Within BEEF-vdW, neutral In on the Ca site (InCa) (14-fold site) in Ca$_{5}$InGa$_{2}$ in Fmmm, orthorhombic (32-atom simulation cell) is found to have a density of states within about 0.4 eV of the Fermi level of 0.771 states/eV per atom.
VPt$_{2}$Pd$_{6}$ in Fmmm, orthorhombic was studied in BEEF-vdW, where its density of states within about 0.4 eV of the Fermi level equals 1.089 states/eV per atom.
Within r2SCAN+SOC, neutral interstitial La (La$_{i}$) in La$_{3}$SnO$_{2}$ in I4/mmm, tetragonal (30-atom simulation cell) is found to have a density of states within about 0.4 eV of the Fermi level of 0.434 states/eV per atom.
W at the Nb position (WNb) in NbRh in P4/mmm, tetragonal (x_W = 25%) was studied in TM, where its density of states within about 0.4 eV of the Fermi level equals 0.798 states/eV per atom.
Within GGA-PBEsol, ZrTa$_{7}$Co$_{2}$Ni$_{2}$ in Cmm2, orthorhombic is found to have a density of states within about 0.4 eV of the Fermi level of 0.917 states/eV per atom and an energy of mixing from Ta4CoNi and Zr4CoNi in the Cmme structure of 8.899 meV/atom.
A neutral In vacancy (4-fold site) in In2CuAu3Sn3 in P3m1 (36-atom cell) was studied in vdW-DF-cx, where its density of states within about 0.4 eV of the Fermi level equals 0.368 states/eV per atom.
Mg4IrNiIn2 in P-6m2 was studied in WC, where its density of states within about 0.4 eV of the Fermi level equals 0.495 states/eV per atom.
Within vdW-DF2, YTa$_{15}$Se$_{8}$ in I4mm, tetragonal is found to have a density of states within about 0.4 eV of the Fermi level of 0.561 states/eV per atom.
Within HSE, a neutral Ru_i center in La8RuIrPt2 in P2/m (24-atom cell) is found to have a density of states within about 0.4 eV of the Fermi level of 0.700 states/eV per atom.
A neutral Ta vacancy (site 2 of 3) in Ta3Nb2TiC6 in P1 (24-atom cell) was studied in r2SCAN+SOC, where its density of states within about 0.4 eV of the Fermi level equals 0.262 states/eV per atom.
Within GAM, TaMoRhCo in Fmmm is found to have a density of states within about 0.4 eV of the Fermi level of 0.951 states/eV per atom and an energy of mixing from Mo2RhCo and Ta2RhCo in the Pmmm structure of -10.89 meV/atom.
Within LDA, In at the Mg position (InMg) in Mg$_{2}$Fe$_{3}$P in R$\bar{3}$m, rhombohedral (x_In = 25%) (remark: not the ground state) is found to have a density of states within about 0.4 eV of the Fermi level of 0.791 states/eV per atom, a spin polarisation near the Fermi level of -30.91 %, a net spin moment of the cell of 8.263 μB and a largest spin moment on one atom of 1.435 μB.
A neutral Ir vacancy (VIr) (site 1 of 3) in FeIr$_{7}$ in Fm$\bar{3}$m, cubic (32-atom simulation cell) was studied in HSE12s, where its density of states within about 0.4 eV of the Fermi level equals 0.590 states/eV per atom, its spin polarisation near the Fermi level equals 0.78 % and its largest spin moment on one atom equals 3.941 μB.
Mn at the Ta position (MnTa) in Ta$_{2}$GaC MAX phase (substitution level 1/16) was studied in r²SCAN, where its density of states within about 0.4 eV of the Fermi level equals 0.334 states/eV per atom, its spin polarisation near the Fermi level equals 1.83 %, its net spin moment of the cell equals 3.629 μB and its largest spin moment on one atom equals 3.420 μB.
Co substituting for Rh (6-fold site) in Yb4Rh7Sb6 in Im-3m (1 in 14) was studied in AM05 (remark: 4f moments left out), where its density of states within about 0.4 eV of the Fermi level equals 0.425 states/eV per atom, its spin polarisation near the Fermi level equals -4.10 % and its largest spin moment on one atom equals 0.957 μB.
V6CrOsRu4 in Immm was studied in r²SCAN, where its density of states within about 0.4 eV of the Fermi level equals 1.080 states/eV per atom, its shear modulus (Hill average) equals 115.1 GPa, its Young's modulus (Hill average) equals 303.0 GPa, its energy of mixing from V6CrRu5 and V6CrOs5 in the Immm structure equals -4.079 meV/atom, its Poisson's ratio (Hill average) equals 0.316 and its longitudinal speed of sound in a polycrystal equals 6.536 km/s.
Within r²SCAN, Cu substituting for Ni in NiP2 in Pnnm (1 in 8) is found to have a density of states within about 0.4 eV of the Fermi level of 0.271 states/eV per atom.
Within GGA-PBEsol, La3ScSn12 in P4/mmm is found to have a density of states within about 0.4 eV of the Fermi level of 0.566 states/eV per atom.
Within GGA-PBEsol, Mn2RuAl5 in Imm2 is found to have a density of states within about 0.4 eV of the Fermi level of 0.683 states/eV per atom, a spin polarisation near the Fermi level of -47.81 %, a largest spin moment on one atom of 1.705 μB and an energy of mixing from Mn3Al5 and Ru3Al5 in the P4/mmm structure of 17.82 meV/atom.
Y$_{5}$Co$_{2}$Cu in Fmmm, orthorhombic was studied in LDA, where its density of states within about 0.4 eV of the Fermi level equals 1.111 states/eV per atom.
Cd at the Pd position (CdPd) in NbPd$_{2}$ in Immm, orthorhombic (substitution level 1/18) was studied in rev-vdW-DF2, where its density of states within about 0.4 eV of the Fermi level equals 0.606 states/eV per atom.
A neutral Ru vacancy in RuIn2 in P4/mmm (24-atom cell) was studied in AM05, where its density of states within about 0.4 eV of the Fermi level equals 0.496 states/eV per atom.
Within GGA-PBEsol, NiAu7 in Fm-3m (remark: doubtful) is found to have a density of states within about 0.4 eV of the Fermi level of 0.491 states/eV per atom.
Within r2SCAN+rVV10, Fe$_{6}$Co$_{3}$Pt$_{4}$Ni$_{3}$ in Cmmm, orthorhombic is found to have a density of states within about 0.4 eV of the Fermi level of 0.591 states/eV per atom, a spin polarisation near the Fermi level of -59.24 % and a largest spin moment on one atom of 3.221 μB.